## LaAu4AgGa2 (No. 166), Li_Ag defect, sublattice concentration 1/4
r2SCAN+SOC results
remark: doubtful
DOS within ~0.4 eV of EF: 0.345 states/eV per atom